SG4 run on V3Mo5 in P4/mmm, -0.5% biaxial strain in the (001) plane finished: volume per atom = 14.3 Å³ per atom
optB88-vdW run on KCdSbBrCl5 in No. 1 (remark: doubtful: it relaxed to a cell whose proportions differ from the given one's by over 8%) finished: volume per atom = 30.8 Å³ per atom
SevenNet-l3i5 (machine-learned potential) run on CaLaPdZn2 in No. 44, +1.2% biaxial strain in the (100) plane finished: volume per atom = 23.4 Å³ per atom
PET-OMat-S (machine-learned potential) run on Li2SiN2 in I4/mmm finished: volume per atom = 14.1 Å³ per atom
HSE run on NbAg4 in No. 87, -3% biaxial strain in the (001) plane finished: volume per atom = 17.0 Å³ per atom
PET-OMat-S (machine-learned potential) run on ordered SrAl0.5Ga1.5S2Se2 in No. 6 finished: volume per atom = 26.2 Å³ per atom
r²SCAN run on ScHfIrRh in No. 216 finished: volume per atom = 17.0 Å³ per atom
GGA-PBEsol run on Ag2SnSTe2 in No. 156 finished: volume per atom = 23.3 Å³ per atom